DFT (PBEsol) predicts that PdIr (P4/mmm) has a mean density of states in a window of roughly ±0.4 eV centred on E_F of 1.289 states/eV per atom, a Voigt–Reuss–Hill shear modulus of 133.4 GPa, a modulus of elasticity (Hill average) of 347.6 GPa, a highest phonon frequency at q = 0 for the cell used in the calculation of 237.8 1/cm, a mixing energy relative to Pd and Ir in the Fm-3m structure of 171.3 meV atom⁻¹ and an isotropic Poisson ratio (VRH) of 0.303.
r2SCAN meta-GGA predicts that Nb2C (P-3m1) has a mean density of states in a window of roughly ±0.4 eV centred on E_F of 0.414 states/eV per atom, a polarization-averaged intraband plasma energy of 3.105 eV, a ħω_p,ab of 3.006 eV, a ħω_p,c of 3.294 eV, a product of resistivity and electron mean free path, averaged over directions of 25.60 10⁻¹⁶ Ω m² and a ρλ figure of merit for basal-plane transport of 27.15 10⁻¹⁶ Ω m².